- diamond cubic Si, antimony-nitrogen pair (Sb_{Si}–Nᵢ), charge +2, Cs symmetry, local vibrational mode: the highest of 2, mainly a stretch of Si-N: r2SCAN meta-GGA ω_harm 877 cm-1, harmonic wavenumber for a supercell of 64 lattice sites with single-k-point sampling 883 cm-1, localised-mode wavenumber in the harmonic approximation for ¹⁵N rather than ¹⁴N on the defect's N site 855 cm-1, harmonic wavenumber for ²⁸Si → ³⁰Si substitution at a site 1.70 Å from the N atom of the defect 870 cm-1